DFT results

When BaSbBr [Pnma] is calculated with r2SCAN meta-GGA, the calculated E_gap is 0.9 eV.
When Na5Au(CO3)3 [P-1] is calculated with r2SCAN meta-GGA, the calculated E_gap is 1.7 eV.
We ran r2SCAN+U+rVV10 on CdMn2O4 [I41/amd] and found that its magnetic moment is 0.0 μB per atom.
We ran the RPA on formation and cohesion (on r2SCAN's orbitals) on rock salt niobium nitride and found that its RPA cohesive energy is 6.92 eV/atom and its RPA-calculated E_form is -1.05 eV/atom. In experiments on it, the cohesive energy is 7.49 eV per atom (NaCl type). In experiments on NbN (hexagonal), the formation enthalpy is -56.8 kcal/mol.
We ran r2SCAN meta-GGA on NaGeH3 (germylsodium) [R3m] and found that its volume per atom is 18 Å3/atom.
When SiHF3 (trifluorosilane) [Cmm2] is calculated with optB86b-vdW, the volume per atom is 15 Å3/atom.
When LuHfSbO6 [P2] is calculated with an optimally tuned hybrid (PBE-based), the tuned percentage of short-range HF exchange is 28.3 % and the quadratic spread of the Wannier function used to tune the functional is 0.97 Å².
When LuCo2Si2 [I4/mmm] is calculated with r2SCAN meta-GGA, the volumetric mass density is 8.34 g/cm3, the ΔE vs. competing phases is -90 meV/atom, the atomisation energy per atom is 5.37 eV/atom and the electronic DOS g(E_F) is 0.39 per eV per atom.
When MnRhSn [P6_3/mmc] is calculated with r2SCAN meta-GGA, the volume per atom is 17 Å3/atom.
We ran r2SCAN+U on Cs4Mn3V4O15 [R-3] and found that its maximum local magnetic moment is 4.28 Bohr magnetons, its μ_0M is 0.00 T and its energetic preference for ferromagnetism over the lowest-lying alternative ordering is -2 meV per magnetic atom.
When Cs2Li2GeO4 [P-1] is calculated with GGA-PBE, the heat of formation is -1.8 eV/atom.
When RbCu2Br3 [Cmcm] is calculated with r2SCAN+rVV10, the volumetric mass density is 4.62 g/cm3, the ΔE vs. competing phases is 5 meV/atom and the atomisation energy per atom is 3.15 eV/atom.
When Tl2AgAuS2 [P-1] is calculated with HSE06 hybrid DFT, the calculated direct gap E_g^dir is 1.45 eV.
When TiCd [P4/nmm] is calculated with r2SCAN meta-GGA, the volumetric mass density is 7.10 g/cm3, the ΔE vs. competing phases is -9 meV/atom, the atomisation energy per atom is 2.95 eV/atom and the electronic DOS g(E_F) is 0.57 per eV per atom.
When Cs5V3F11 [C2/m] is calculated with r2SCAN+U, the calculated E_gap is 2.2 eV.
When Sr2CrRuO6 [P4/mmm] is calculated with r2SCAN meta-GGA, the maximum local magnetic moment is 1.89 Bohr magnetons, the μ_0M is 0.00 T, the absolute spin polarisation at the Fermi level is 0.0 % and the energetic preference for ferromagnetism over the lowest-lying alternative ordering is -51.3 meV per magnetic atom.